Computed values

CoPd7Be8 in Pm-3m by DFT (r2SCAN) => density 8.43 g cm⁻³, energy above the convex hull of competing phases 7 meV per atom, E_coh 4.52 eV atom⁻¹, DOS at the Fermi level 0.25 per eV per atom